First-principles data

When an O atom (bonded to 2 Ga and 1 Zn; 3.56 Å from the defect) at an O vacancy (charge +2; the missing O was bonded to 2 In, 1 Ga and 1 Zn; nearest metals Zn at 1.9 Å, Ga at 2.0 Å, In at 2.3 Å, In at 3.1 Å and In at 3.6 Å) in low-density a-InGaZnO4 (ρ = 5.24 g/cm³) is calculated with LAK on r2SCAN geometries (remark: such values missed their lab check; a learned potential made the glass; includes a lasting rearrangement of the glass), the oxygen-17 quadrupolar coupling C_Q is 4.83 MHz.